First-principles data

Compound, Symmetry, System, Functional, Rh–P nearest-neighbour bond length for charge +2 [Å], "off-center distance of the Rh dopant, charge state +2 [Å]", Rh–P nearest-neighbour bond length for charge 0 [Å], "off-center distance of the Rh dopant, charge state 0 [Å]", Rh–P nearest-neighbour bond length for charge -1 [Å], "off-center distance of the Rh dopant, charge state -1 [Å]"
zinc-blende InP, F-43m, Rh on In's site, DD-RSH-CAM, 2.27, 0.07, 2.29, 0.21, 2.39, 0.05